Relaxed structures from a DFT study of these cases:
- Mo(CO)6 adsorbed on bare Co(0001)
- the reaction Mo(CO)6 → Mo(CO)5* + CO* on bare Co(0001)

They can include metastable forms and reference structures, such as a clean host or a free molecule. Learned potentials proposed many of the starting structures, and made any amorphous part.

A slab (C6Co64MoO6, net moment 113.7 μB), relaxed in r2SCAN+rVV10 with the first 32 atoms held:
77
Lattice="9.8533 0 0 -4.9267 8.5332 0 0 0 27.5" pbc="T T F"
Co 0 1.422 6
Co 2.463 1.422 6
Co 4.927 1.422 6
Co 7.39 1.422 6
Co -1.232 3.556 6
Co 1.232 3.556 6
Co 3.695 3.556 6
Co 6.158 3.556 6
Co -2.463 5.689 6
Co 0 5.689 6
Co 2.463 5.689 6
Co 4.927 5.689 6
Co -3.695 7.822 6
Co -1.232 7.822 6
Co 1.232 7.822 6
Co 3.695 7.822 6
Co 1.232 0.711 8.001
Co 3.695 0.711 8.001
Co 6.158 0.711 8.001
Co 8.622 0.711 8.001
Co 0 2.844 8.001
Co 2.463 2.844 8.001
Co 4.927 2.844 8.001
Co 7.39 2.844 8.001
Co -1.232 4.978 8.001
Co 1.232 4.978 8.001
Co 3.695 4.978 8.001
Co 6.158 4.978 8.001
Co -2.463 7.111 8.001
Co 0 7.111 8.001
Co 2.463 7.111 8.001
Co 4.927 7.111 8.001
Co 4.92 1.412 10.049
Co -1.228 3.547 10.036
Co 3.671 3.556 10.035
Co 6.137 3.562 10.041
Co -2.489 5.68 10.043
Co -0.009 5.7 10.035
Co -3.71 7.836 10.045
Co -1.24 7.824 10.037
Co -0.012 1.418 10.134
Co 2.427 1.414 10.069
Co 7.384 1.403 10.06
Co 1.209 3.558 10.055
Co 2.456 5.716 10.057
Co 4.927 5.688 10.059
Co 1.243 7.821 10.105
Co 3.692 7.834 10.112
Co 4.89 2.833 11.938
Co 7.379 2.863 11.909
Co -1.224 5 11.93
Co -2.447 7.121 11.933
Co 3.639 0.712 11.961
Co 6.103 0.743 12.028
Co 2.456 2.841 11.956
Co -0.007 2.916 12.03
Co 6.182 4.93 12.025
Co 1.246 5.015 11.951
Co 3.654 4.975 11.956
Co -0.019 7.096 11.971
Co 4.977 7.062 12.004
Co 1.182 0.686 12.173
Co 8.565 0.756 12.157
Co 2.487 7.122 12.163
C 0.048 1.484 13.551
C 2.265 8.405 13.56
C 5.348 6.229 13.667
O 6.224 0.384 14.113
O 0.093 2.586 14.091
O 5.897 5.242 14.101
Mo 4.356 7.992 14.378
C 3.491 6.556 15.498
C -3.81 8.069 15.479
C 8.545 0.707 15.814
O 2.997 5.742 16.129
O -2.851 8.118 16.098
O 8.15 1.37 16.649

A slab (C6Co64MoO6, net moment 113.5 μB), relaxed in r2SCAN+rVV10 with the first 32 atoms held:
77
Lattice="9.8533 0 0 -4.9267 8.5332 0 0 0 27.5" pbc="T T F"
Co 0 1.422 6
Co 2.463 1.422 6
Co 4.927 1.422 6
Co 7.39 1.422 6
Co -1.232 3.556 6
Co 1.232 3.556 6
Co 3.695 3.556 6
Co 6.158 3.556 6
Co -2.463 5.689 6
Co 0 5.689 6
Co 2.463 5.689 6
Co 4.927 5.689 6
Co -3.695 7.822 6
Co -1.232 7.822 6
Co 1.232 7.822 6
Co 3.695 7.822 6
Co 1.232 0.711 8.001
Co 3.695 0.711 8.001
Co 6.158 0.711 8.001
Co 8.622 0.711 8.001
Co 0 2.844 8.001
Co 2.463 2.844 8.001
Co 4.927 2.844 8.001
Co 7.39 2.844 8.001
Co -1.232 4.978 8.001
Co 1.232 4.978 8.001
Co 3.695 4.978 8.001
Co 6.158 4.978 8.001
Co -2.463 7.111 8.001
Co 0 7.111 8.001
Co 2.463 7.111 8.001
Co 4.927 7.111 8.001
Co 4.923 1.407 10.046
Co 7.381 1.419 10.03
Co -1.23 3.536 10.041
Co 3.685 3.557 10.042
Co 6.141 3.552 10.026
Co -2.476 5.696 10.028
Co -0.002 5.689 10.02
Co -1.244 7.82 10.049
Co 0.016 1.427 10.091
Co 2.438 1.409 10.075
Co 1.22 3.559 10.052
Co 2.471 5.709 10.092
Co 4.908 5.695 10.061
Co -3.709 7.836 10.117
Co 1.251 7.807 10.076
Co 3.681 7.818 10.104
Co 7.35 2.846 11.923
Co 6.158 4.941 11.924
Co -1.231 4.972 11.902
Co 1.241 4.992 11.947
Co 3.683 0.737 11.952
Co 6.161 0.715 12
Co 8.595 0.766 11.98
Co 2.482 2.846 11.952
Co 4.904 2.842 11.961
Co 0.006 2.9 12.024
Co -2.411 7.077 11.991
Co -0.003 7.107 11.982
Co 3.697 4.976 12.07
Co 4.946 7.052 12.106
Co 1.198 0.677 12.204
Co 2.49 7.129 12.376
C 3.621 6.181 13.542
C 1.186 7.394 13.57
C -3.608 7.588 13.631
C -0.235 1.721 13.974
O -0.109 2.904 14.14
O -2.583 7.083 14.059
Mo 4.387 8.35 14.3
O 0.673 7.419 14.625
O 3.833 6.164 14.749
C 7.776 0.525 15.491
C 0.651 0.143 15.88
O 7.034 1.036 16.186
O 1.392 0.366 16.719

A slab (C6Co64MoO6, net moment 114.5 μB), relaxed in r2SCAN+rVV10 with the first 32 atoms held:
77
Lattice="9.8533 0 0 -4.9267 8.5332 0 0 0 27.5" pbc="T T F"
Co 0 1.422 6
Co 2.463 1.422 6
Co 4.927 1.422 6
Co 7.39 1.422 6
Co -1.232 3.556 6
Co 1.232 3.556 6
Co 3.695 3.556 6
Co 6.158 3.556 6
Co -2.463 5.689 6
Co 0 5.689 6
Co 2.463 5.689 6
Co 4.927 5.689 6
Co -3.695 7.822 6
Co -1.232 7.822 6
Co 1.232 7.822 6
Co 3.695 7.822 6
Co 1.232 0.711 8.001
Co 3.695 0.711 8.001
Co 6.158 0.711 8.001
Co 8.622 0.711 8.001
Co 0 2.844 8.001
Co 2.463 2.844 8.001
Co 4.927 2.844 8.001
Co 7.39 2.844 8.001
Co -1.232 4.978 8.001
Co 1.232 4.978 8.001
Co 3.695 4.978 8.001
Co 6.158 4.978 8.001
Co -2.463 7.111 8.001
Co 0 7.111 8.001
Co 2.463 7.111 8.001
Co 4.927 7.111 8.001
Co -0.005 1.424 10.062
Co 2.458 1.426 10.063
Co 4.922 1.425 10.057
Co 7.386 1.426 10.063
Co -1.238 3.557 10.064
Co 1.228 3.557 10.065
Co 3.688 3.558 10.064
Co 6.155 3.558 10.064
Co -2.469 5.691 10.062
Co -0.005 5.693 10.065
Co 2.459 5.691 10.062
Co 4.922 5.691 10.062
Co -3.7 7.825 10.061
Co -1.235 7.823 10.065
Co 1.225 7.823 10.065
Co 3.69 7.825 10.062
Co 1.227 0.71 11.985
Co 3.692 0.715 11.98
Co 6.155 0.715 11.98
Co 8.618 0.71 11.987
Co -0.005 2.846 11.985
Co 2.46 2.845 11.997
Co 4.922 2.846 11.981
Co 7.384 2.846 11.995
Co -1.237 4.979 11.984
Co 1.229 4.979 11.983
Co 3.693 4.981 11.987
Co 6.152 4.981 11.987
Co -2.471 7.114 11.985
Co -0.004 7.114 12.001
Co 2.463 7.114 11.985
Co 4.923 7.113 11.99
O -0.008 7.16 15.032
O 2.304 2.565 15.118
O 6.962 2.846 15.194
C -0.089 8.136 15.623
C 3.175 2.088 15.683
C 6.134 2.275 15.736
Mo 4.69 1.273 16.808
C 3.278 0.279 17.919
C 6.174 0.504 18.002
C 4.54 2.883 18.074
O -2.436 8.259 18.533
O 7 0.084 18.668
O 4.454 3.769 18.788

A slab (C6Co64MoO6, net moment 114.5 μB), relaxed in r2SCAN+rVV10 with the first 32 atoms held:
77
Lattice="9.8533 0 0 -4.9267 8.5332 0 0 0 27.5" pbc="T T F"
Co 0 1.422 6
Co 2.463 1.422 6
Co 4.927 1.422 6
Co 7.39 1.422 6
Co -1.232 3.556 6
Co 1.232 3.556 6
Co 3.695 3.556 6
Co 6.158 3.556 6
Co -2.463 5.689 6
Co 0 5.689 6
Co 2.463 5.689 6
Co 4.927 5.689 6
Co -3.695 7.822 6
Co -1.232 7.822 6
Co 1.232 7.822 6
Co 3.695 7.822 6
Co 1.232 0.711 8.001
Co 3.695 0.711 8.001
Co 6.158 0.711 8.001
Co 8.622 0.711 8.001
Co 0 2.844 8.001
Co 2.463 2.844 8.001
Co 4.927 2.844 8.001
Co 7.39 2.844 8.001
Co -1.232 4.978 8.001
Co 1.232 4.978 8.001
Co 3.695 4.978 8.001
Co 6.158 4.978 8.001
Co -2.463 7.111 8.001
Co 0 7.111 8.001
Co 2.463 7.111 8.001
Co 4.927 7.111 8.001
Co -0.004 1.424 10.066
Co 2.457 1.423 10.063
Co 4.921 1.428 10.064
Co 7.386 1.425 10.06
Co -1.236 3.558 10.061
Co 1.227 3.559 10.06
Co 3.692 3.557 10.064
Co 6.152 3.557 10.066
Co -2.468 5.691 10.06
Co -0.005 5.693 10.066
Co 2.459 5.691 10.061
Co 4.922 5.692 10.061
Co -3.7 7.827 10.064
Co -1.234 7.824 10.064
Co 1.225 7.824 10.064
Co 3.69 7.825 10.061
Co 1.228 0.713 11.997
Co 3.691 0.713 11.984
Co 6.156 0.713 11.982
Co 8.615 0.714 11.986
Co -0.005 2.848 11.986
Co 2.459 2.848 11.982
Co 4.923 2.846 11.998
Co 7.388 2.846 11.985
Co -1.236 4.978 11.985
Co 1.229 4.976 11.985
Co 3.689 4.982 11.985
Co 6.157 4.983 11.985
Co -2.469 7.113 11.983
Co -0.004 7.113 11.998
Co 2.463 7.114 11.985
Co 4.923 7.111 11.986
O 0.976 0.705 15.127
O 5.02 3.054 15.07
O 0.098 6.894 15.068
C 4.539 2.194 15.649
C -0.386 7.753 15.647
C 1.972 0.706 15.688
Mo 3.705 0.706 16.793
C 5.404 0.703 17.948
C 2.889 2.152 18.003
C -2.039 7.79 17.999
O 6.35 0.699 18.586
O 2.437 2.952 18.679
O -2.494 6.988 18.671

A slab (C6Co64MoO6, net moment 113.4 μB), relaxed in r2SCAN+rVV10 with the first 32 atoms held:
77
Lattice="9.8533 0 0 -4.9267 8.5332 0 0 0 27.5" pbc="T T F"
Co 0 1.422 6
Co 2.463 1.422 6
Co 4.927 1.422 6
Co 7.39 1.422 6
Co -1.232 3.556 6
Co 1.232 3.556 6
Co 3.695 3.556 6
Co 6.158 3.556 6
Co -2.463 5.689 6
Co 0 5.689 6
Co 2.463 5.689 6
Co 4.927 5.689 6
Co -3.695 7.822 6
Co -1.232 7.822 6
Co 1.232 7.822 6
Co 3.695 7.822 6
Co 1.232 0.711 8.001
Co 3.695 0.711 8.001
Co 6.158 0.711 8.001
Co 8.622 0.711 8.001
Co 0 2.844 8.001
Co 2.463 2.844 8.001
Co 4.927 2.844 8.001
Co 7.39 2.844 8.001
Co -1.232 4.978 8.001
Co 1.232 4.978 8.001
Co 3.695 4.978 8.001
Co 6.158 4.978 8.001
Co -2.463 7.111 8.001
Co 0 7.111 8.001
Co 2.463 7.111 8.001
Co 4.927 7.111 8.001
Co -0.01 1.424 10.023
Co 2.456 1.419 10.026
Co 1.242 3.521 10.029
Co 3.68 3.559 10.045
Co 6.168 3.56 10.048
Co 2.465 5.71 10.03
Co 3.693 7.816 10.046
Co 4.935 1.424 10.053
Co 7.376 1.429 10.064
Co -1.217 3.593 10.103
Co -2.452 5.688 10.133
Co -0.03 5.687 10.065
Co 4.933 5.672 10.075
Co -3.686 7.807 10.062
Co -1.242 7.815 10.058
Co 1.229 7.836 10.087
Co 1.219 0.716 11.943
Co 8.627 0.714 11.936
Co 3.685 0.755 11.922
Co 4.894 2.864 11.942
Co 1.24 4.92 11.892
Co 7.415 2.87 12.023
Co 3.668 4.988 11.99
Co 6.134 4.959 12.033
Co -0.005 7.12 12.019
Co 2.448 7.092 12.043
Co 4.905 7.11 11.963
Co 6.165 0.755 12.054
Co 0.002 2.797 12.057
Co 2.459 2.82 12.077
Co -2.477 7.158 12.062
Co -1.225 5.002 12.358
C 1.264 3.648 13.349
C 7.455 4.082 13.527
C -1.142 6.438 13.621
C 1.179 7.956 14.063
O 6.17 0.604 14.223
Mo 1.069 6.012 14.168
O -2.017 7.062 14.189
O 1.135 3.767 14.563
O 7.154 4.016 14.661
C 2.894 6.132 15.042
O 3.903 6.274 15.56
C 0.196 6.241 15.983
O -0.322 6.425 16.981

A slab (C6Co64MoO6, net moment 114.5 μB), relaxed in r2SCAN+rVV10 with the first 32 atoms held:
77
Lattice="9.8533 0 0 -4.9267 8.5332 0 0 0 27.5" pbc="T T F"
Co 0 1.422 6
Co 2.463 1.422 6
Co 4.927 1.422 6
Co 7.39 1.422 6
Co -1.232 3.556 6
Co 1.232 3.556 6
Co 3.695 3.556 6
Co 6.158 3.556 6
Co -2.463 5.689 6
Co 0 5.689 6
Co 2.463 5.689 6
Co 4.927 5.689 6
Co -3.695 7.822 6
Co -1.232 7.822 6
Co 1.232 7.822 6
Co 3.695 7.822 6
Co 1.232 0.711 8.001
Co 3.695 0.711 8.001
Co 6.158 0.711 8.001
Co 8.622 0.711 8.001
Co 0 2.844 8.001
Co 2.463 2.844 8.001
Co 4.927 2.844 8.001
Co 7.39 2.844 8.001
Co -1.232 4.978 8.001
Co 1.232 4.978 8.001
Co 3.695 4.978 8.001
Co 6.158 4.978 8.001
Co -2.463 7.111 8.001
Co 0 7.111 8.001
Co 2.463 7.111 8.001
Co 4.927 7.111 8.001
Co -0.007 1.424 10.067
Co 2.458 1.425 10.06
Co 4.922 1.426 10.06
Co 7.387 1.424 10.064
Co -1.236 3.559 10.061
Co 1.227 3.558 10.06
Co 3.69 3.56 10.066
Co 6.153 3.558 10.061
Co -2.469 5.691 10.061
Co -0.005 5.694 10.065
Co 2.461 5.691 10.063
Co 4.92 5.691 10.065
Co -3.7 7.825 10.06
Co -1.235 7.824 10.067
Co 1.225 7.823 10.064
Co 3.69 7.827 10.063
Co 1.23 0.714 11.985
Co 3.69 0.716 11.984
Co 6.155 0.715 11.981
Co 8.618 0.714 11.999
Co -0.002 2.849 11.985
Co 2.459 2.846 11.986
Co 4.923 2.844 11.986
Co 7.383 2.849 11.985
Co -1.237 4.976 11.984
Co 1.227 4.979 11.982
Co 3.691 4.98 11.999
Co 6.157 4.981 11.986
Co -2.471 7.114 11.985
Co -0.004 7.114 12
Co 2.459 7.113 11.984
Co 4.924 7.112 11.982
O -0.226 7.139 15.013
O 8.768 0.994 15.06
O 3.826 4.857 15.115
C 8.254 0.148 15.631
C 0.753 7.173 15.603
C 3.325 5.716 15.678
Mo 2.441 7.218 16.769
C 6.491 0.165 17.892
C 1.581 5.796 17.976
C 4.085 7.252 18.002
O 6.001 0.991 18.508
O 1.102 5.009 18.65
O 4.995 7.271 18.691

A slab (C6Co64MoO6, net moment 113.9 μB), relaxed in r2SCAN+rVV10 with the first 32 atoms held:
77
Lattice="9.8533 0 0 -4.9267 8.5332 0 0 0 27.5" pbc="T T F"
Co 0 1.422 6
Co 2.463 1.422 6
Co 4.927 1.422 6
Co 7.39 1.422 6
Co -1.232 3.555 6
Co 1.232 3.555 6
Co 3.695 3.555 6
Co 6.158 3.555 6
Co -2.463 5.689 6
Co 0 5.689 6
Co 2.463 5.689 6
Co 4.927 5.689 6
Co -3.695 7.822 6
Co -1.232 7.822 6
Co 1.232 7.822 6
Co 3.695 7.822 6
Co 1.232 0.711 8.001
Co 3.695 0.711 8.001
Co 6.158 0.711 8.001
Co 8.622 0.711 8.001
Co 0 2.844 8.001
Co 2.463 2.844 8.001
Co 4.927 2.844 8.001
Co 7.39 2.844 8.001
Co -1.232 4.978 8.001
Co 1.232 4.978 8.001
Co 3.695 4.978 8.001
Co 6.158 4.978 8.001
Co -2.463 7.111 8.001
Co 0 7.111 8.001
Co 2.463 7.111 8.001
Co 4.927 7.111 8.001
Co 7.395 1.43 10.031
Co -1.232 3.561 10.036
Co 4.935 5.679 10.045
Co -1.219 7.821 10.041
Co 1.24 7.828 10.047
Co 3.686 7.82 10.039
Co 0.015 1.42 10.061
Co 2.446 1.413 10.053
Co 4.931 1.44 10.066
Co 3.691 3.547 10.101
Co 1.234 3.579 10.056
Co 6.134 3.555 10.104
Co -2.466 5.676 10.053
Co 0.018 5.691 10.089
Co 2.461 5.678 10.078
Co -3.692 7.831 10.055
Co -0.012 2.86 11.941
Co -2.443 7.109 11.926
Co 4.91 7.119 11.931
Co 3.736 0.722 11.956
Co 6.155 0.731 11.963
Co 8.605 0.711 11.953
Co 2.406 2.798 12.001
Co 7.409 2.82 11.954
Co -1.21 4.967 12.018
Co 3.704 5.008 12.022
Co 6.199 5.006 12.031
Co 2.465 7.107 11.969
Co 0.017 7.154 12.021
Co 1.207 0.662 12.057
Co 4.914 2.871 12.166
Co 1.265 4.972 12.211
C 0.049 5.749 13.448
C 5.06 4.208 13.629
C 2.265 1.851 13.725
O 1.708 0.847 14.104
O 6.065 4.725 14.097
Mo 3.054 3.743 14.257
O -0.214 5.932 14.584
C 3.224 5.616 15.058
C 1.432 3.628 15.495
O 3.284 6.654 15.531
C 4.091 2.831 15.703
O 0.566 3.517 16.226
O 4.708 2.29 16.498

A slab (C6Co64MoO6, net moment 113.3 μB), relaxed in r2SCAN+rVV10 with the first 32 atoms held:
77
Lattice="9.8533 0 0 -4.9267 8.5332 0 0 0 27.5" pbc="T T F"
Co 0 1.422 6
Co 2.463 1.422 6
Co 4.927 1.422 6
Co 7.39 1.422 6
Co -1.232 3.556 6
Co 1.232 3.556 6
Co 3.695 3.556 6
Co 6.158 3.556 6
Co -2.463 5.689 6
Co 0 5.689 6
Co 2.463 5.689 6
Co 4.927 5.689 6
Co -3.695 7.822 6
Co -1.232 7.822 6
Co 1.232 7.822 6
Co 3.695 7.822 6
Co 1.232 0.711 8.001
Co 3.695 0.711 8.001
Co 6.158 0.711 8.001
Co 8.622 0.711 8.001
Co 0 2.844 8.001
Co 2.463 2.844 8.001
Co 4.927 2.844 8.001
Co 7.39 2.844 8.001
Co -1.232 4.978 8.001
Co 1.232 4.978 8.001
Co 3.695 4.978 8.001
Co 6.158 4.978 8.001
Co -2.463 7.111 8.001
Co 0 7.111 8.001
Co 2.463 7.111 8.001
Co 4.927 7.111 8.001
Co 2.448 1.402 10.034
Co 7.386 1.421 10.042
Co 1.22 3.581 10.048
Co 3.72 3.559 10.047
Co -2.459 5.691 10.038
Co 0.007 1.432 10.052
Co 4.912 1.453 10.08
Co -1.236 3.554 10.068
Co 6.147 3.55 10.067
Co 0.009 5.707 10.085
Co 2.447 5.676 10.065
Co 4.929 5.716 10.063
Co -3.715 7.821 10.075
Co -1.229 7.824 10.061
Co 1.219 7.829 10.059
Co 3.705 7.813 10.07
Co 8.625 0.721 11.945
Co 2.475 2.817 11.914
Co 6.173 4.971 11.941
Co 3.682 0.693 11.992
Co 6.163 0.716 11.975
Co 0.01 2.845 11.997
Co 7.409 2.838 11.983
Co -1.215 4.98 11.973
Co 3.702 4.986 11.978
Co -2.492 7.099 11.96
Co 2.442 7.115 11.95
Co 1.223 0.714 12.076
Co 1.237 4.958 12.101
Co -0.016 7.124 12.086
Co 4.921 7.127 12.113
Co 4.934 2.857 12.169
C 1.964 1.805 13.414
C -0.286 7.657 13.738
C 5.522 2.546 13.789
C 3.877 5.699 13.992
Mo 2.881 4.015 14.168
O 4.521 6.696 14.188
O 2.128 1.93 14.619
O 5.951 2.307 14.839
O -0.46 8.016 14.82
C 1.278 4.854 14.929
O 0.339 5.273 15.448
C 3.634 4.19 16.036
O 4.073 4.368 17.074

A slab (C6Co64MoO6, net moment 113.9 μB), relaxed in r2SCAN+rVV10 with the first 32 atoms held:
77
Lattice="9.8533 0 0 -4.9267 8.5332 0 0 0 27.5" pbc="T T F"
Co 0 1.422 6
Co 2.463 1.422 6
Co 4.927 1.422 6
Co 7.39 1.422 6
Co -1.232 3.555 6
Co 1.232 3.555 6
Co 3.695 3.555 6
Co 6.158 3.555 6
Co -2.463 5.689 6
Co 0 5.689 6
Co 2.463 5.689 6
Co 4.927 5.689 6
Co -3.695 7.822 6
Co -1.232 7.822 6
Co 1.232 7.822 6
Co 3.695 7.822 6
Co 1.232 0.711 8.001
Co 3.695 0.711 8.001
Co 6.158 0.711 8.001
Co 8.622 0.711 8.001
Co 0 2.844 8.001
Co 2.463 2.844 8.001
Co 4.927 2.844 8.001
Co 7.39 2.844 8.001
Co -1.232 4.978 8.001
Co 1.232 4.978 8.001
Co 3.695 4.978 8.001
Co 6.158 4.978 8.001
Co -2.463 7.111 8.001
Co 0 7.111 8.001
Co 2.463 7.111 8.001
Co 4.927 7.111 8.001
Co 2.462 1.422 10.043
Co 3.69 3.556 10.035
Co 6.154 3.564 10.043
Co 3.698 7.814 10.043
Co 0.007 1.433 10.059
Co 4.928 1.414 10.062
Co 7.379 1.419 10.053
Co -1.22 3.561 10.074
Co 1.222 3.565 10.073
Co -2.454 5.697 10.086
Co -0.008 5.697 10.092
Co 2.448 5.684 10.058
Co 4.924 5.684 10.054
Co -3.687 7.81 10.073
Co -1.248 7.803 10.079
Co 1.219 7.836 10.073
Co 8.622 0.706 11.931
Co 2.481 2.846 11.949
Co 7.352 2.856 11.944
Co 1.241 0.718 11.98
Co 3.684 0.715 11.96
Co 0.013 2.805 12.035
Co 4.916 2.855 11.959
Co 1.225 4.983 12.036
Co 3.685 4.968 11.961
Co 6.155 4.979 11.982
Co 0.01 7.146 12.046
Co 2.481 7.087 11.959
Co 4.9 7.091 11.985
Co 6.178 0.754 12.053
Co -1.254 4.959 12.074
Co -2.478 7.098 12.163
C -3.365 7.635 13.597
C -0.55 4.176 13.669
C 0.672 7.739 13.695
O 6.326 0.067 14.126
O -0.314 3.08 14.126
Mo -0.764 6.229 14.343
O -3.911 7.933 14.589
C -2.219 5.31 15.425
C 0.675 5.578 15.524
C -1.035 7.716 15.699
O 6.811 4.812 16.04
O 1.535 5.185 16.174
O -1.154 8.527 16.492
